Computed values

At the GGA-PBE level, the (100) surface of Cu₃Al₄ intermetallic in C2/m (4.4 Å slab) shows a density of states within about 0.2 eV of the Fermi level of 0.365 states/eV per atom.

At the AM05 level, the (101̄0) surface of hafnium nitride (HfN) in P6₃/mmc (8.2 Å slab) shows a density of states within about 0.2 eV of the Fermi level of 0.346 states/eV per atom.